Computed values

Ni7GaP2 [I4/mmm], neutral P vacancy, 50-atom cell, from the pure elements by HSE06 (remark: doubtful: it includes the strain energy of another functional's geometry) -> defect formation enthalpy ΔHf 3.51 eV
VIr7 [Fm-3m, #225], neutral N interstitial, iridium-rich, 32 atoms/cell by PBEsol -> defect formation enthalpy ΔHf 2.16 eV
Sc3Rh2Al [P4/mmm, #123], neutral Rh vacancy, 24-atom cell, μi = μi(pure element) by PET-OMAD-S (machine-learned potential) -> defect formation enthalpy ΔHf 2.42 eV
Ti6NiAl2 [P-62m, #189], neutral Ti vacancy (13-fold site), 27-atom cell, μi = μi(pure element) by HSE06 (remark: doubtful: it includes the strain energy of another functional's geometry) -> defect formation enthalpy ΔHf 2.80 eV
Ti4MoC4N [R-3m, #166], neutral H interstitial, 40-atom cell, μi = μi(pure element) by PET-MAD-S 1.6 (machine-learned potential) -> defect formation enthalpy ΔHf 0.89 eV
NiAu2Zn [P4/mmm, #123], neutral Zn vacancy, 32-atom cell, μi = μi(pure element) by PBEsol -> defect formation enthalpy ΔHf 1.44 eV
SrPtSb [P-6m2], neutral H interstitial, 24-atom cell, from the pure elements by MACE-MPA-0 (machine-learned potential) -> defect formation enthalpy ΔHf -0.19 eV
Ag6Sn5 [C2/m, #12], neutral Sn vacancy (4-fold site), silver-rich, 33 atoms/cell by r2SCAN+SOC (remark: doubtful: it includes the strain energy of another functional's geometry) -> defect formation enthalpy ΔHf 0.49 eV
BeAcGeH [P3m1], neutral Ge vacancy, 36-atom cell, from the pure elements by HSE06 (remark: doubtful: it includes the strain energy of another functional's geometry) -> defect formation enthalpy ΔHf 3.87 eV
orthorhombic TiNiSi, neutral antisite Ni on the Si sublattice, 24-atom cell, μi = μi(pure element) by LDA (remark: doubtful: it includes the strain energy of another functional's geometry) -> defect formation enthalpy ΔHf 2.38 eV
Y3AlO6 [R-3], neutral Li interstitial, 40-atom cell, from the pure elements by MACE-MPA-0+D3(BJ) (machine-learned potential) -> defect formation enthalpy ΔHf -0.60 eV
SrCaIr2Si2 [P4mm], neutral Ir-on-Si antisite (site 2 of 2), 24-atom cell, from the pure elements by SevenNet-0 (machine-learned potential) -> defect formation enthalpy ΔHf 2.02 eV
LaYBC2 [I4mm, #107], neutral antisite B on the C sublattice (site 2 of 2), 25-atom cell, μi = μi(pure element) by PBEsol -> defect formation enthalpy ΔHf 0.49 eV
Zn2Si3O8 [C2/m, #12], neutral O vacancy (next to 1 Si), 39-atom cell, μi = μi(pure element) by SevenNet-l3i5+D3(BJ) (machine-learned potential) -> defect formation enthalpy ΔHf 3.93 eV
Zr4AlAs [P4/mcc], neutral Zr vacancy, 24-atom cell, from the pure elements by HSE06 (remark: doubtful: it includes the strain energy of another functional's geometry) -> defect formation enthalpy ΔHf 4.02 eV
BaSn2Te3 [Pmc2_1, #26], neutral Ba vacancy, 24-atom cell, μi = μi(pure element) by LAK (remark: doubtful: it includes the strain energy of another functional's geometry) -> defect formation enthalpy ΔHf 4.17 eV